MgCuP in P-62m by DFT (PBEsol) -> calculated VBM–CBM gap 0.00 eV
K2AgNbS4 in Fddd by HSE06 hybrid DFT -> calculated VBM–CBM gap 3.07 eV